{"compound": "monoclinic In₂Mg₃Ba₂", "space_group": "#12", "method": "r²SCAN", "In NQCC (absolute value) [MHz]": 137, "highest-frequency In NQR line [MHz]": 22.8}